Computed values

FePtNi6 (P4/mmm, no. 123), +2.25% shear strain between [100] and [001]
functional: EAM (force field)
strain-induced change in total energy: 2.058 meV atom⁻¹
shearing stress: 2.620 GPa

LuFe6Ge3Si3 (P-6m2, no. 187), +2.4% uniaxial strain along [0001], other dimensions held
functional: SevenNet-l3i5 (machine-learned potential)
strain-induced change in total energy: 8.334 meV atom⁻¹
uniaxial stress (tension positive): 8.171 GPa

GeSi5 (Imm2, no. 44), +2.4% shear strain between [100] and [001]
functional: Tersoff (force field)
strain-induced change in total energy: 2.540 meV atom⁻¹
shearing stress: 1.663 GPa

β-indium monoselenide (P63/mmc, no. 194), +1.5% biaxial strain in the (0001) plane, other dimensions held
functional: PBE+D3(BJ)
strain-induced change in total energy: 2.950 meV atom⁻¹
half-trace of the in-plane stress tensor (compression negative): 1.166 GPa

SiGe (R-3m), +2% uniaxial strain along [11-20]
functional: DFT-PBEsol
strain-induced change in total energy: 3.640 meV atom⁻¹
uniaxial stress (tension positive): 2.710 GPa

MgSO (R3m), +1.6% biaxial strain in the (0001) plane, other dimensions held
functional: vdW-DF
strain-induced change in total energy: 3.411 meV atom⁻¹
half-trace of the in-plane stress tensor (compression negative): 2.213 GPa

Li6Hf2O7 (C2/c, no. 15), -1.5% biaxial strain in the (001) plane
functional: PET-OMat-S (machine-learned potential)
strain-induced change in total energy: 4.112 meV atom⁻¹
half-trace of the in-plane stress tensor (compression negative): -4.296 GPa

Ga2AlPAs2 (P3m1, no. 156), +2.4% uniaxial strain along [0001], other dimensions held
functional: GFN1-xTB (tight binding)
strain-induced change in total energy: 4.350 meV atom⁻¹
uniaxial stress (tension positive): 2.575 GPa

Si3GeSn2 (Imm2, no. 44), +1% biaxial strain in the (001) plane
functional: MACE-MPA-0 (machine-learned potential)
strain-induced change in total energy: 1.054 meV atom⁻¹
half-trace of the in-plane stress tensor (compression negative): 0.658 GPa

ordered Ge0.6Si0.4 (R3m, no. 160), +3% biaxial strain in the (100) plane
functional: DFT-PBEsol
remark: doubtful
strain-induced change in total energy: 20.62 meV atom⁻¹

LaYTa2O8 (P2, no. 3), +0.8% uniaxial strain along [001]
functional: DFT-PBEsol
strain-induced change in total energy: 0.489 meV atom⁻¹
uniaxial stress (tension positive): 1.659 GPa

MnCoAl2 (P4/mmm), -1.2% biaxial strain in the (110) plane
functional: MACE-MPA-0 (machine-learned potential)
strain-induced change in total energy: 2.198 meV atom⁻¹
half-trace of the in-plane stress tensor (compression negative): -2.408 GPa

GeMoO5 (Pmn21, no. 31), +1.5% uniaxial strain along [010]
functional: PET-OMat-S (machine-learned potential)
strain-induced change in total energy: 2.771 meV atom⁻¹
uniaxial stress (tension positive): 4.726 GPa

W2MoO9 (Cmmm, no. 65), +1% biaxial strain in the (010) plane
functional: PET-OMAD-S (machine-learned potential)
strain-induced change in total energy: 4.257 meV atom⁻¹
half-trace of the in-plane stress tensor (compression negative): 4.476 GPa

ordered Ga0.25Al0.75N (P3m1, no. 156), -1.6% uniaxial strain along [0001]
functional: DFT-PBEsol
strain-induced change in total energy: 2.814 meV atom⁻¹
uniaxial stress (tension positive): -5.096 GPa

palladium(II) selenide (PdSe) (P42/m, no. 84), +3% biaxial strain in the (001) plane, other dimensions held
functional: DFT-PBE
strain-induced change in total energy: 20.76 meV atom⁻¹
half-trace of the in-plane stress tensor (compression negative): 5.087 GPa

monoclinic ZrO2 (P21/c), -1% uniaxial strain along [010]
functional: DFT-PBE
remark: doubtful: it includes the strain energy of another functional's geometry
strain-induced change in total energy: 1.547 meV atom⁻¹

ordered In0.75Ga0.25Se0.75S0.25 (P3m1, no. 156), +2.4% biaxial strain in the (0001) plane, other dimensions held
functional: r2SCAN+rVV10
strain-induced change in total energy: 9.816 meV atom⁻¹
half-trace of the in-plane stress tensor (compression negative): 2.271 GPa

Sr2AlTaO6 (P4/mmm), +1.5% biaxial strain in the (110) plane, other dimensions held
functional: DFT-PBEsol
strain-induced change in total energy: 6.399 meV atom⁻¹
half-trace of the in-plane stress tensor (compression negative): 5.873 GPa

ordered Sc0.4In0.4Ga0.2N (R3m, no. 160), +1% uniaxial strain along [0001]
functional: PET-OMat-S (machine-learned potential)
strain-induced change in total energy: 1.170 meV atom⁻¹
uniaxial stress (tension positive): 3.241 GPa

AsSbSTe2, sheet, +1% biaxial strain in its plane
functional: MACE-MPA-0 (machine-learned potential)
strain-induced change in total energy: 1.447 meV atom⁻¹
mean normal membrane stress (tension positive): 0.785 N/m

ordered Mg0.25Zn0.75Se (P3m1, no. 156), +1.5% biaxial strain in the (0001) plane
functional: PBEsol+D3(BJ)
strain-induced change in total energy: 3.509 meV atom⁻¹
half-trace of the in-plane stress tensor (compression negative): 1.571 GPa

ordered Zr0.25Ti0.75O2 (Cm, no. 8), -3% biaxial strain in the (100) plane
functional: DFT-PBE
strain-induced change in total energy: 20.36 meV atom⁻¹
half-trace of the in-plane stress tensor (compression negative): -8.389 GPa

Mg6CdZnO8 (P2/m), +0.5% biaxial strain in the (010) plane
functional: DFT-r2SCAN
strain-induced change in total energy: 0.467 meV atom⁻¹
half-trace of the in-plane stress tensor (compression negative): 1.796 GPa